Calculated properties

- C18H14N2O6 (P-1): r²SCAN+rVV10 n(N 2p) per atom summed over filled states 2.7, N 2p-band center vs. VBM (occupied states) -5.73 eV
- orthorhombic LiMgPtO4 (Imma): r²SCAN site-projected magnetic moment of Pt 0.29 μ_B